Relaxed structures from a DFT study of C on Si's site at the Si core of the basal 30° Shockley partial in SiC (P63mc)

They can include metastable forms and reference structures, such as a clean host or a free molecule. Learned potentials proposed many of the starting structures, and made any amorphous part.

The defect in the dipole's cell (C449Si447), relaxed in r2SCAN:
896
Lattice="19.1785 -20.1684 -0.681 18.2296 20.1684 0.7312 0 0 12.3107" pbc="T T T"
Si 11.87 0.264 0.047
Si 20.822 -2.197 0.133
C 15.398 -0.331 0.088
C 17.257 -17.954 0.192
Si 20.829 -17.332 0.195
C 20.884 -15.441 0.249
C 20.899 -5.351 0.242
Si 19.107 -4.728 0.229
C 19.056 -2.832 0.159
C 24.439 -2.79 0.184
Si 15.493 -2.22 0.193
Si 26.216 -2.123 0.199
C 15.548 -15.434 0.286
Si 19.11 -14.808 0.26
C 19.139 -12.913 0.291
C 24.501 -12.926 0.314
Si 15.583 -12.29 0.325
Si 20.924 -12.289 0.292
C 15.591 -10.406 0.325
C 20.932 -10.397 0.303
Si 17.368 -9.773 0.302
Si 22.714 -9.761 0.324
C 17.361 -7.88 0.285
C 22.707 -7.858 0.318
Si 15.581 -7.264 0.299
Si 20.919 -7.242 0.284
C 15.563 -5.378 0.272
Si 13.782 -4.758 0.312
Si 24.477 -4.689 0.278
C 13.743 -2.864 0.276
Si 10.25 -2.32 0.337
C 13.806 -12.909 0.364
C 10.257 -10.4 0.427
C 26.288 -10.402 0.384
Si 12.035 -9.782 0.376
C 12.033 -7.898 0.357
Si 10.253 -7.291 0.417
Si 26.285 -7.209 0.392
C 10.249 -5.418 0.421
C 26.282 -5.296 0.359
Si 28.071 -9.767 0.451
C 28.067 -7.854 0.477
Si 8.479 -4.788 0.496
Si 29.893 -4.693 0.543
C 8.486 -2.909 0.535
C 31.67 -5.346 0.597
C 29.932 -2.794 0.602
Si 8.666 0.247 0.592
C 3.218 -2.845 0.666
Si 4.996 -2.222 0.65
Si 31.735 -2.17 0.69
C 5.07 -0.328 0.749
C 31.842 -0.259 0.839
Si 3.321 0.312 0.777
Si 35.411 0.325 0.838
Si 30.088 0.389 0.914
C 3.421 2.203 0.873
Si 7.049 2.787 0.938
C 8.847 2.114 0.989
C 30.011 2.339 1.041
Si 33.723 2.848 0.962
C 7.089 4.685 0.996
Si 5.302 5.338 0.965
Si 7.111 7.861 1.041
C 28.485 2.998 1.134
Si 10.699 5.296 1.123
Si 32.014 5.372 1.071
C 10.691 7.212 1.124
C 28.493 4.624 1.16
Si 26.731 5.373 1.239
C 26.726 7.264 1.23
Si 12.473 7.853 1.206
Si 28.488 7.895 1.171
C 12.465 9.754 1.216
Si 24.928 10.393 1.227
C 24.929 12.276 1.223
Si 12.471 12.926 1.248
C 24.996 2.26 1.317
C 12.499 4.683 1.259
C 23.184 4.754 1.323
Si 16.08 5.35 1.328
Si 21.407 5.373 1.343
C 16.054 7.246 1.284
C 21.386 7.265 1.31
Si 17.83 7.876 1.305
Si 23.156 7.896 1.285
C 17.818 9.766 1.293
C 23.15 9.775 1.266
Si 14.249 10.391 1.262
Si 19.597 10.399 1.293
C 14.252 12.293 1.282
C 19.603 12.293 1.3
Si 17.826 12.917 1.308
Si 23.159 12.906 1.27
C 17.85 14.807 1.339
C 23.173 14.79 1.301
Si 16.079 15.442 1.339
Si 21.409 15.431 1.337
Si 25.08 0.365 1.44
C 14.343 2.189 1.423
C 19.712 2.217 1.428
Si 12.526 2.785 1.355
Si 17.923 2.837 1.427
Si 23.227 2.868 1.374
C 17.869 4.726 1.359
C 16.127 17.338 1.4
Si 17.918 17.966 1.417
C 23.35 -0.292 1.528
Si 19.812 0.322 1.535
C 17.994 19.861 1.496
C 18.063 -0.321 1.575
Si 14.455 0.297 1.601
C 19.923 -17.958 1.72
Si 18.157 -17.328 1.738
C 16.396 -2.847 1.732
C 21.735 -2.819 1.695
Si 18.153 -2.21 1.686
Si 23.507 -2.175 1.689
C 12.665 -0.353 1.695
C 18.211 -15.439 1.793
Si 16.442 -14.805 1.824
Si 21.79 -14.815 1.797
C 21.818 -12.915 1.828
Si 18.25 -12.29 1.835
C 18.259 -10.402 1.84
Si 20.038 -9.767 1.838
C 14.693 -7.885 1.847
C 20.031 -7.871 1.825
Si 18.248 -7.253 1.816
C 18.227 -5.364 1.78
C 23.585 -5.328 1.819
Si 16.442 -4.74 1.792
Si 21.785 -4.714 1.775
C 27.209 -2.714 1.816
Si 12.829 -2.236 1.808
C 16.469 -12.913 1.855
Si 12.917 -12.291 1.91
Si 23.605 -12.293 1.851
C 12.923 -10.409 1.906
C 23.61 -10.395 1.869
Si 14.699 -9.777 1.867
Si 25.394 -9.758 1.914
C 25.388 -7.846 1.92
Si 12.913 -7.27 1.883
Si 23.599 -7.226 1.861
C 12.894 -5.383 1.867
Si 11.114 -4.761 1.944
Si 27.192 -4.649 1.904
Si 9.366 -9.783 1.974
C 9.363 -7.905 1.962
Si 7.59 -7.28 2.022
Si 28.965 -7.221 2.034
C 7.598 -5.404 2.045
C 11.068 -2.834 1.951
C 28.975 -5.314 2.051
Si 5.838 -4.752 2.105
Si 7.664 -2.261 2.117
Si 29.05 -2.152 2.144
Si 32.578 -4.715 2.157
C 5.875 -2.858 2.163
C 32.624 -2.813 2.223
Si 2.345 -2.208 2.216
C 7.824 -0.368 2.195
Si 34.424 -2.195 2.265
C 2.414 -0.313 2.293
Si 0.661 0.32 2.316
Si 6.023 0.286 2.277
Si 27.657 0.585 2.329
C 34.506 -0.3 2.364
Si 32.744 0.338 2.401
C 6.123 2.174 2.445
Si 4.34 2.82 2.43
C 29.272 -0.291 2.462
C 32.805 2.225 2.481
C 27.716 2.446 2.526
C 4.392 4.713 2.487
Si 9.781 2.726 2.62
Si 31.041 2.875 2.555
C 9.791 4.645 2.626
C 31.125 4.753 2.618
Si 8 5.309 2.559
C 8.008 7.222 2.585
Si 29.36 5.369 2.676
C 29.367 7.26 2.688
Si 9.793 7.85 2.653
C 9.787 9.756 2.68
Si 11.569 10.394 2.746
Si 25.894 2.929 2.787
C 25.829 4.792 2.796
Si 13.397 5.329 2.8
Si 24.058 5.396 2.843
C 13.376 7.231 2.761
C 24.046 7.28 2.819
Si 15.156 7.866 2.811
Si 20.495 7.884 2.846
Si 25.825 7.888 2.773
C 15.144 9.76 2.807
C 20.486 9.77 2.83
C 25.819 9.765 2.755
Si 16.926 10.395 2.829
Si 22.263 10.401 2.809
C 11.569 12.302 2.772
C 16.931 12.293 2.843
C 22.267 12.29 2.811
Si 15.151 12.918 2.831
Si 20.495 12.915 2.839
C 11.608 2.135 2.897
C 22.362 2.232 2.931
C 15.194 4.713 2.868
C 20.53 4.737 2.894
Si 18.748 5.361 2.891
C 18.723 7.255 2.851
C 15.175 14.812 2.862
C 20.515 14.802 2.87
Si 18.747 15.437 2.888
C 18.792 17.331 2.945
C 26.075 -0.218 2.99
Si 22.452 0.339 3.047
C 17.042 2.206 2.976
Si 15.242 2.823 2.951
Si 20.582 2.849 2.954
C 15.407 -0.335 3.132
C 20.705 -0.309 3.093
Si 17.153 0.31 3.089
C 19.054 -2.833 3.239
Si 20.819 -2.197 3.213
C 17.252 -17.955 3.263
Si 20.83 -17.333 3.27
C 20.885 -15.442 3.326
Si 19.11 -14.809 3.337
C 15.564 -5.378 3.346
C 20.898 -5.351 3.321
Si 19.106 -4.728 3.308
C 13.744 -2.869 3.333
C 24.457 -2.776 3.261
Si 15.494 -2.223 3.258
Si 26.247 -2.101 3.28
Si 11.793 0.253 3.296
C 15.547 -15.434 3.362
C 13.803 -12.906 3.442
C 19.139 -12.913 3.368
C 24.499 -12.923 3.392
Si 15.582 -12.289 3.401
Si 20.924 -12.289 3.369
C 15.591 -10.405 3.4
C 20.931 -10.397 3.38
Si 17.368 -9.773 3.379
Si 22.714 -9.762 3.401
C 12.033 -7.898 3.433
C 17.362 -7.88 3.361
C 22.706 -7.86 3.395
Si 15.582 -7.263 3.376
Si 20.919 -7.243 3.362
C 26.284 -5.296 3.434
Si 13.783 -4.76 3.384
Si 24.484 -4.682 3.355
C 10.259 -10.402 3.501
C 26.288 -10.402 3.462
Si 12.036 -9.781 3.451
Si 28.071 -9.767 3.528
Si 10.253 -7.292 3.485
Si 26.286 -7.209 3.469
C 10.248 -5.42 3.492
C 28.067 -7.854 3.554
Si 8.476 -4.794 3.584
Si 29.893 -4.697 3.626
C 8.474 -2.919 3.646
Si 10.229 -2.318 3.598
C 31.672 -5.347 3.674
C 3.218 -2.844 3.737
C 29.935 -2.8 3.693
Si 4.998 -2.222 3.72
Si 31.746 -2.183 3.776
C 5.079 -0.327 3.792
Si 3.325 0.312 3.834
Si 8.593 0.261 3.841
C 31.856 -0.291 3.936
Si 35.413 0.323 3.914
C 3.423 2.202 3.948
Si 30.1 0.353 4.008
Si 7.034 2.802 4.023
Si 33.717 2.848 4.031
Si 5.298 5.343 4.043
C 8.811 2.138 4.086
C 30.203 2.24 4.111
C 7.081 4.695 4.075
Si 32.013 5.374 4.148
Si 7.111 7.861 4.118
C 10.218 -0.508 4.16
Si 28.483 2.934 4.17
C 28.487 4.801 4.243
Si 10.7 5.297 4.197
C 10.691 7.212 4.2
Si 28.487 7.889 4.244
C 12.504 4.688 4.33
Si 26.714 5.411 4.317
C 26.709 7.288 4.31
Si 12.474 7.853 4.284
C 12.465 9.754 4.294
C 23.151 9.775 4.342
Si 14.249 10.391 4.34
Si 24.929 10.393 4.302
C 24.93 12.277 4.298
Si 12.472 12.926 4.325
Si 23.159 12.907 4.345
C 25.03 2.267 4.369
Si 12.539 2.795 4.426
Si 23.243 2.868 4.437
C 17.868 4.725 4.437
C 23.188 4.754 4.398
Si 16.079 5.348 4.407
Si 21.409 5.373 4.419
C 16.053 7.245 4.362
C 21.387 7.265 4.387
Si 17.829 7.876 4.383
Si 23.157 7.895 4.361
C 17.818 9.766 4.37
Si 19.597 10.399 4.37
C 14.253 12.292 4.36
C 19.603 12.293 4.378
Si 17.827 12.916 4.386
C 17.851 14.806 4.417
C 23.174 14.79 4.373
Si 16.079 15.441 4.416
Si 21.409 15.431 4.412
Si 25.124 0.377 4.496
C 14.36 2.191 4.496
C 19.71 2.216 4.508
Si 17.92 2.835 4.507
C 16.128 17.336 4.476
Si 17.918 17.965 4.494
C 23.372 -0.283 4.586
Si 19.802 0.321 4.615
C 17.995 19.861 4.573
C 18.046 -0.32 4.656
Si 14.539 0.296 4.663
C 19.925 -17.96 4.796
Si 18.157 -17.33 4.814
C 16.385 -2.843 4.811
C 21.739 -2.817 4.769
Si 18.146 -2.209 4.764
Si 23.512 -2.168 4.761
C 12.849 -0.368 4.751
C 18.211 -15.44 4.87
Si 16.442 -14.807 4.901
Si 21.787 -14.811 4.876
C 16.468 -12.913 4.932
C 21.816 -12.913 4.907
Si 18.249 -12.29 4.912
Si 23.605 -12.293 4.929
C 18.258 -10.402 4.917
C 23.61 -10.395 4.947
Si 14.706 -9.779 4.945
Si 20.037 -9.767 4.916
C 14.705 -7.896 4.925
C 20.03 -7.871 4.902
Si 18.246 -7.252 4.894
Si 23.599 -7.227 4.936
C 12.928 -5.421 4.944
C 18.223 -5.363 4.858
C 23.585 -5.331 4.892
Si 16.437 -4.738 4.871
Si 21.787 -4.713 4.851
C 27.201 -2.728 4.897
Si 12.875 -2.263 4.881
Si 12.922 -12.277 4.991
C 12.928 -10.4 4.984
Si 25.394 -9.758 4.991
C 9.366 -7.897 5.039
C 25.389 -7.846 4.997
Si 12.93 -7.289 4.961
Si 11.154 -4.841 5.018
Si 27.19 -4.655 4.981
C 11.168 -3.011 5.02
Si 9.368 -9.778 5.051
Si 7.589 -7.282 5.1
Si 28.965 -7.224 5.112
C 7.59 -5.409 5.125
C 28.974 -5.32 5.13
Si 5.828 -4.758 5.183
Si 32.582 -4.722 5.237
C 5.842 -2.871 5.243
Si 7.601 -2.253 5.199
Si 29.024 -2.146 5.224
C 32.635 -2.827 5.303
Si 2.352 -2.209 5.293
Si 34.431 -2.2 5.343
C 7.613 -0.359 5.296
C 2.433 -0.313 5.369
C 34.523 -0.305 5.441
Si 0.669 0.318 5.393
Si 5.926 0.302 5.369
C 29.163 -0.263 5.519
Si 32.77 0.331 5.472
C 6.098 2.188 5.525
Si 4.329 2.832 5.51
C 32.842 2.221 5.573
Si 31.09 2.862 5.641
C 4.386 4.721 5.566
Si 8.002 5.31 5.636
C 27.597 2.37 5.743
Si 9.8 2.739 5.687
C 9.797 4.652 5.703
C 31.125 4.749 5.692
C 8.008 7.222 5.663
Si 9.793 7.849 5.731
Si 29.371 5.414 5.762
C 13.375 7.229 5.84
C 29.377 7.29 5.776
C 9.787 9.756 5.757
C 25.818 9.775 5.835
Si 11.57 10.393 5.823
C 11.57 12.302 5.85
C 10.244 -0.517 5.9
Si 25.847 2.93 5.891
C 15.192 4.712 5.949
C 25.825 4.797 5.876
Si 13.395 5.325 5.881
Si 24.055 5.4 5.922
C 18.724 7.255 5.928
C 24.044 7.283 5.898
Si 15.155 7.865 5.889
Si 20.497 7.884 5.924
Si 25.819 7.901 5.854
C 15.144 9.759 5.885
C 20.488 9.77 5.907
Si 16.926 10.394 5.907
Si 22.264 10.402 5.887
C 16.932 12.291 5.92
C 22.269 12.291 5.888
Si 15.153 12.916 5.908
Si 20.496 12.915 5.917
C 15.178 14.808 5.94
C 20.517 14.803 5.948
C 25.953 -0.284 6.047
C 11.639 2.153 5.956
C 22.377 2.232 6.004
Si 15.239 2.822 6.032
Si 20.591 2.848 6.028
C 20.534 4.736 5.971
Si 18.751 5.36 5.968
Si 18.749 15.437 5.965
C 18.795 17.332 6.023
Si 22.466 0.338 6.113
Si 27.593 0.558 6.138
C 17.041 2.206 6.059
C 15.398 -0.331 6.243
C 20.714 -0.309 6.165
Si 11.869 0.263 6.202
Si 17.149 0.311 6.187
C 17.263 -17.957 6.347
C 19.056 -2.832 6.314
C 24.435 -2.798 6.34
Si 15.493 -2.22 6.349
Si 20.822 -2.197 6.288
Si 20.827 -17.333 6.35
C 15.549 -15.435 6.441
C 20.883 -15.442 6.404
Si 19.109 -14.81 6.415
C 19.138 -12.914 6.446
Si 20.924 -12.289 6.447
C 17.362 -7.879 6.44
Si 20.919 -7.243 6.439
C 15.563 -5.376 6.427
C 20.899 -5.352 6.397
Si 19.107 -4.728 6.384
Si 24.475 -4.694 6.433
C 13.743 -2.864 6.431
Si 26.211 -2.136 6.352
C 13.804 -12.906 6.52
C 24.501 -12.926 6.469
Si 15.583 -12.29 6.48
C 15.592 -10.405 6.481
C 20.931 -10.397 6.458
C 26.288 -10.402 6.54
Si 12.037 -9.778 6.531
Si 17.368 -9.772 6.458
Si 22.713 -9.761 6.479
C 12.033 -7.896 6.512
C 22.707 -7.859 6.472
Si 15.582 -7.262 6.454
Si 26.285 -7.21 6.547
C 26.282 -5.298 6.513
Si 13.782 -4.758 6.467
Si 10.25 -2.32 6.493
C 10.258 -10.396 6.582
Si 28.071 -9.767 6.606
C 28.067 -7.855 6.632
Si 10.253 -7.29 6.573
C 10.249 -5.417 6.577
Si 8.479 -4.788 6.651
Si 29.895 -4.698 6.699
C 8.486 -2.909 6.691
Si 8.666 0.247 6.747
C 31.673 -5.35 6.752
C 3.217 -2.845 6.821
C 29.94 -2.801 6.76
Si 4.996 -2.222 6.806
Si 31.753 -2.191 6.846
C 5.07 -0.328 6.904
Si 3.32 0.312 6.933
C 31.879 -0.297 6.994
Si 35.416 0.321 6.994
C 3.419 2.203 7.029
Si 30.142 0.343 7.067
C 8.847 2.114 7.145
Si 7.048 2.787 7.093
Si 33.733 2.845 7.117
Si 5.301 5.338 7.12
C 30.2 2.239 7.183
C 7.089 4.685 7.151
Si 32.014 5.373 7.225
Si 7.111 7.861 7.196
Si 28.48 2.963 7.296
C 28.489 4.819 7.318
Si 10.699 5.296 7.278
C 10.691 7.212 7.28
Si 28.488 7.9 7.327
C 12.499 4.683 7.414
Si 26.711 5.418 7.395
C 16.055 7.246 7.44
C 26.709 7.294 7.387
Si 12.473 7.853 7.362
Si 23.156 7.896 7.44
C 12.465 9.754 7.372
C 17.819 9.765 7.448
C 23.151 9.775 7.421
Si 14.249 10.39 7.417
Si 19.598 10.399 7.448
Si 24.928 10.396 7.383
C 14.253 12.292 7.438
C 24.929 12.278 7.378
Si 12.473 12.924 7.404
Si 23.159 12.907 7.425
C 25.013 2.253 7.471
Si 12.526 2.785 7.51
Si 23.237 2.866 7.527
C 17.87 4.726 7.515
C 23.188 4.753 7.478
Si 16.081 5.349 7.484
Si 21.409 5.372 7.498
C 21.386 7.264 7.465
Si 17.83 7.876 7.46
C 19.604 12.292 7.455
Si 17.827 12.916 7.464
C 17.852 14.805 7.495
C 23.173 14.79 7.456
Si 16.08 15.439 7.494
Si 21.409 15.431 7.492
Si 25.08 0.353 7.592
C 14.343 2.189 7.579
C 19.72 2.217 7.585
Si 17.927 2.837 7.583
C 16.129 17.335 7.556
Si 17.919 17.965 7.573
C 18.065 -0.321 7.731
C 23.348 -0.296 7.681
Si 19.814 0.321 7.691
C 17.998 19.86 7.651
C 21.733 -2.821 7.85
Si 18.154 -2.209 7.841
Si 23.504 -2.18 7.844
C 12.665 -0.353 7.85
Si 14.455 0.297 7.756
C 19.923 -17.959 7.877
Si 18.157 -17.329 7.897
C 18.211 -15.44 7.949
C 18.227 -5.364 7.936
Si 16.443 -4.74 7.948
Si 21.784 -4.716 7.93
C 16.397 -2.846 7.888
Si 16.442 -14.806 7.98
Si 21.79 -14.815 7.953
C 16.468 -12.914 8.01
C 21.817 -12.916 7.984
Si 18.25 -12.29 7.99
Si 23.605 -12.293 8.006
C 18.259 -10.402 7.995
C 23.609 -10.395 8.024
Si 14.702 -9.773 8.022
Si 20.038 -9.767 7.994
C 14.694 -7.883 8.002
C 20.031 -7.871 7.98
Si 12.913 -7.269 8.039
Si 18.248 -7.252 7.972
Si 23.598 -7.229 8.016
C 12.894 -5.382 8.023
C 23.583 -5.333 7.974
C 27.208 -2.721 7.971
Si 12.829 -2.236 7.963
Si 12.922 -12.278 8.069
C 12.927 -10.401 8.062
Si 9.366 -9.782 8.132
Si 25.394 -9.759 8.069
C 9.363 -7.905 8.118
C 25.388 -7.846 8.075
Si 11.114 -4.761 8.099
Si 27.192 -4.653 8.059
C 11.068 -2.834 8.106
Si 7.59 -7.281 8.178
Si 28.966 -7.223 8.189
C 7.598 -5.404 8.201
C 28.976 -5.317 8.207
Si 5.838 -4.752 8.261
Si 32.58 -4.721 8.316
C 5.874 -2.858 8.319
Si 7.664 -2.261 8.273
Si 29.051 -2.158 8.299
C 32.63 -2.824 8.385
Si 2.345 -2.208 8.372
Si 34.428 -2.199 8.423
C 7.824 -0.368 8.351
C 2.414 -0.313 8.45
Si 6.022 0.286 8.433
C 34.516 -0.305 8.522
Si 0.661 0.319 8.473
Si 27.637 0.553 8.507
C 29.272 -0.293 8.609
Si 32.758 0.331 8.559
C 6.122 2.174 8.6
Si 4.34 2.82 8.585
C 4.392 4.713 8.643
C 32.839 2.22 8.653
Si 31.087 2.861 8.725
Si 8 5.309 8.715
C 8.008 7.222 8.74
Si 9.781 2.726 8.775
C 9.791 4.645 8.781
C 31.123 4.748 8.77
Si 29.369 5.413 8.849
Si 9.793 7.85 8.808
C 9.787 9.756 8.835
C 27.628 2.365 8.898
C 13.377 7.231 8.916
C 29.376 7.29 8.859
Si 25.819 7.9 8.932
C 25.817 9.774 8.914
Si 11.57 10.393 8.901
C 11.57 12.301 8.928
Si 25.864 2.918 8.987
C 15.194 4.713 9.023
C 20.534 4.736 9.05
C 25.83 4.79 8.953
Si 13.397 5.329 8.955
Si 18.75 5.36 9.046
Si 24.058 5.396 9.001
C 18.724 7.255 9.006
C 24.045 7.281 8.976
Si 15.156 7.866 8.966
Si 20.496 7.884 9.002
C 15.145 9.759 8.962
C 20.487 9.77 8.986
Si 16.926 10.395 8.985
Si 22.264 10.401 8.965
C 16.932 12.292 8.998
C 22.268 12.29 8.967
Si 15.152 12.916 8.986
Si 20.495 12.915 8.995
C 15.177 14.809 9.018
C 20.515 14.802 9.026
Si 18.747 15.436 9.044
C 26.058 -0.248 9.145
C 11.608 2.135 9.052
C 17.043 2.206 9.131
C 22.379 2.232 9.093
Si 15.243 2.823 9.106
Si 20.591 2.848 9.112
C 18.792 17.331 9.102
C 20.707 -0.309 9.249
Si 17.154 0.31 9.245
Si 22.455 0.337 9.203
C 15.407 -0.335 9.287
C 17.255 -17.955 9.429
Si 20.831 -17.333 9.427
C 19.054 -2.833 9.395
C 24.45 -2.786 9.416
Si 15.494 -2.223 9.414
Si 20.819 -2.197 9.369
Si 26.237 -2.117 9.435
C 15.548 -15.433 9.519
C 20.885 -15.442 9.482
Si 19.11 -14.809 9.493
C 19.139 -12.913 9.524
C 24.499 -12.923 9.547
Si 20.924 -12.289 9.524
C 20.931 -10.397 9.536
Si 17.368 -9.773 9.535
C 17.362 -7.88 9.516
Si 15.582 -7.263 9.532
Si 20.919 -7.243 9.518
C 15.564 -5.377 9.502
C 20.898 -5.352 9.477
Si 13.784 -4.76 9.54
Si 19.106 -4.728 9.464
Si 24.48 -4.688 9.51
C 13.744 -2.868 9.488
Si 11.793 0.253 9.451
C 13.803 -12.906 9.597
Si 15.582 -12.289 9.557
C 15.591 -10.405 9.555
C 26.288 -10.402 9.617
Si 12.036 -9.781 9.608
Si 22.714 -9.762 9.557
C 12.033 -7.898 9.589
C 22.706 -7.861 9.551
Si 10.253 -7.291 9.641
Si 26.286 -7.21 9.624
C 10.248 -5.42 9.647
C 26.283 -5.297 9.59
C 10.258 -10.402 9.664
Si 28.071 -9.767 9.684
C 28.067 -7.854 9.71
Si 8.476 -4.794 9.74
C 31.671 -5.347 9.831
Si 29.892 -4.697 9.782
C 8.474 -2.919 9.801
C 29.933 -2.801 9.85
Si 10.229 -2.318 9.753
C 3.218 -2.844 9.893
Si 4.998 -2.222 9.875
Si 31.744 -2.183 9.93
C 5.079 -0.327 9.948
Si 3.325 0.312 9.99
Si 8.593 0.261 9.997
C 31.854 -0.289 10.089
Si 35.413 0.323 10.074
C 3.423 2.202 10.104
Si 30.098 0.357 10.16
C 8.811 2.138 10.241
Si 7.034 2.802 10.178
Si 33.72 2.849 10.201
C 7.081 4.695 10.231
Si 5.298 5.343 10.198
C 10.218 -0.508 10.315
C 30.203 2.243 10.268
Si 32.014 5.374 10.302
Si 7.111 7.861 10.274
Si 28.484 2.936 10.441
C 28.486 4.803 10.398
Si 10.7 5.297 10.352
C 10.691 7.212 10.356
Si 12.474 7.853 10.439
Si 28.487 7.891 10.411
C 12.465 9.754 10.449
C 12.504 4.688 10.485
Si 26.713 5.412 10.474
C 16.054 7.245 10.518
C 21.387 7.264 10.543
C 26.709 7.289 10.463
Si 17.83 7.876 10.538
Si 23.157 7.896 10.518
C 17.818 9.765 10.526
C 23.151 9.775 10.499
Si 14.249 10.391 10.495
Si 19.597 10.399 10.526
Si 24.929 10.394 10.462
C 14.253 12.292 10.515
C 19.603 12.292 10.533
C 24.93 12.277 10.456
Si 12.472 12.925 10.482
Si 17.827 12.916 10.542
Si 23.159 12.907 10.501
C 23.174 14.791 10.529
C 25.046 2.265 10.568
Si 12.539 2.795 10.581
Si 23.251 2.867 10.614
C 17.868 4.725 10.593
C 23.19 4.753 10.557
Si 16.079 5.348 10.562
Si 21.41 5.372 10.576
C 17.851 14.806 10.573
Si 16.079 15.44 10.573
Si 21.409 15.431 10.568
C 16.128 17.336 10.635
C 23.373 -0.284 10.743
Si 25.127 0.373 10.657
C 14.36 2.19 10.65
C 19.711 2.216 10.662
Si 17.921 2.835 10.661
Si 17.918 17.965 10.651
C 17.995 19.861 10.732
C 18.046 -0.32 10.811
Si 14.539 0.296 10.818
Si 19.803 0.321 10.77
C 21.739 -2.817 10.925
Si 18.146 -2.209 10.92
Si 23.511 -2.169 10.916
C 12.849 -0.368 10.907
C 19.926 -17.959 10.953
Si 18.159 -17.329 10.974
C 18.212 -15.439 11.027
Si 21.787 -14.811 11.031
Si 18.246 -7.252 11.05
C 18.223 -5.363 11.014
C 23.585 -5.331 11.05
Si 16.437 -4.739 11.027
Si 21.787 -4.714 11.007
C 16.386 -2.843 10.967
Si 12.875 -2.263 11.037
Si 16.442 -14.805 11.058
C 16.469 -12.912 11.088
C 21.816 -12.913 11.062
Si 12.918 -12.289 11.149
Si 18.25 -12.29 11.068
Si 23.605 -12.293 11.085
C 12.924 -10.408 11.14
C 18.258 -10.401 11.073
C 23.61 -10.395 11.103
Si 14.704 -9.783 11.1
Si 20.038 -9.767 11.072
Si 25.394 -9.758 11.147
C 14.704 -7.898 11.08
C 20.03 -7.871 11.058
Si 12.929 -7.29 11.116
Si 23.599 -7.227 11.093
C 12.928 -5.422 11.1
Si 27.188 -4.654 11.138
C 27.196 -2.727 11.052
Si 9.367 -9.778 11.209
C 9.365 -7.897 11.196
C 25.389 -7.845 11.153
Si 11.154 -4.841 11.173
C 11.168 -3.011 11.176
Si 7.589 -7.282 11.257
Si 28.965 -7.223 11.267
C 7.59 -5.408 11.281
C 28.972 -5.319 11.285
Si 5.828 -4.758 11.339
Si 32.579 -4.716 11.394
C 5.842 -2.871 11.398
Si 7.601 -2.253 11.354
Si 2.352 -2.208 11.449
Si 29.016 -2.14 11.376
C 32.629 -2.817 11.463
Si 34.426 -2.195 11.5
C 7.613 -0.359 11.451
C 2.433 -0.313 11.526
Si 0.669 0.319 11.549
Si 5.927 0.302 11.524
C 34.513 -0.3 11.599
Si 32.756 0.341 11.63
C 29.149 -0.254 11.662
C 6.098 2.188 11.68
C 32.814 2.227 11.743
Si 4.33 2.832 11.665
C 4.386 4.721 11.721
Si 9.8 2.74 11.843
Si 31.048 2.878 11.814
C 31.127 4.755 11.845
Si 8.002 5.31 11.792
C 8.008 7.222 11.818
C 9.797 4.652 11.858
Si 29.362 5.374 11.934
C 29.369 7.263 11.946
Si 9.793 7.849 11.886
C 9.787 9.756 11.913
C 25.821 4.8 12.033
Si 13.395 5.325 12.036
C 13.375 7.229 11.995
Si 15.155 7.865 12.044
Si 25.824 7.89 12.012
C 15.144 9.759 12.04
C 25.819 9.768 11.994
Si 11.57 10.394 11.979
Si 22.263 10.402 12.043
C 11.569 12.302 12.005
C 22.268 12.291 12.044
C 10.245 -0.517 12.055
C 11.639 2.153 12.111
C 27.69 2.457 12.125
Si 25.88 2.939 12.093
C 15.192 4.712 12.104
C 20.532 4.736 12.126
Si 18.75 5.361 12.123
Si 24.055 5.401 12.081
C 18.724 7.255 12.084
C 24.045 7.283 12.056
Si 20.496 7.884 12.079
C 20.487 9.77 12.063
Si 16.925 10.395 12.062
C 16.931 12.292 12.076
Si 15.151 12.918 12.064
Si 20.496 12.915 12.072
C 15.176 14.811 12.096
C 20.517 14.803 12.103
Si 18.749 15.438 12.121
C 25.961 -0.262 12.206
C 17.04 2.206 12.213
C 22.369 2.232 12.163
Si 15.239 2.822 12.186
Si 20.586 2.848 12.185
C 18.795 17.333 12.179
C 20.714 -0.309 12.322
Si 17.149 0.311 12.342
Si 22.465 0.338 12.27
Si 27.603 0.588 12.314
